[r2SCAN] Nb2CN (space group Imm2), S substituting for N, 25% S-doped: lattice constant a = 3.058 Å, lattice constant b = 5.850 Å, lattice constant c = 5.272 Å, mean distance from the doped site to its 6 nearest neighbours = 2.392 Å, change in volume per atom = 5.492 %
[r2SCAN] Sc4Zr5 (110) surface (space group I4/mmm), 13.5 Å thick film: work function = 3.11 eV
[r2SCAN] ZrNi3Si2 (space group P6/mmm), Mo substituting for Zr, substituted fraction x = 1/6: density of states within about 0.4 eV of the Fermi level = 0.552 states/eV per atom, spin polarisation near the Fermi level = -8.37 %, net spin moment of the cell = 7.418 μB, largest spin moment on one atom = 0.385 μB
[r2SCAN] Zr2TiV3N8 (space group Cm): mean distance from Ti to its 6 nearest neighbours = 2.058 Å, mean distance from V to its 6 nearest neighbours = 2.019 Å